First-principles data

According to PBEsol, FeVF6 in Fm-3m, No. 225 (remark: not the ground state) has a largest local magnetic moment (spin contribution) of 3.751 μB.
According to optB86b-vdW+U, FrMnBr3 in P63/mmc (remark: not the ground state) has a largest local magnetic moment (spin contribution) of 4.582 μB.
According to HSE06, NiPtF6 in R-3, No. 148 (+0.75% biaxial strain in the (10-10) plane) has a largest local magnetic moment (spin contribution) of 1.805 μB, an E_strain of 0.402 meV per atom and an average of the two in-plane principal stresses (tension taken as positive) of 0.682 GPa.
According to HSE06, SrRuTeO6 in P312 (at 10 GPa) has a largest local magnetic moment (spin contribution) of 1.312 μB.